Compound; Space group; Theory; Result
GaEuNaF6; P3; the learned potential PET-OMATPES, at its own relaxed structure and not DFT's; "volume after relaxation with a machine learning potential 12.36 Å³/atom; formation energy ΔEf with structures relaxed and evaluated by a machine-learned interatomic potential -3.333 eV/atom; formation energy with respect to competing phases, with relaxations and energies from the same ML interatomic potential 20 meV per atom"
Lu2BaO4; Cmcm; HSE06; "calculated direct gap Eg^dir 4.47 eV; ρ_calc 8.67 g cm⁻³; energy relative to the most stable decomposition products 45 meV per atom"